First-principles data

| Formula | Method | Interfacial energy [J m⁻²] |
|---|---|---|
| Ir/GaP (001) contact | r2SCAN | 0.838 |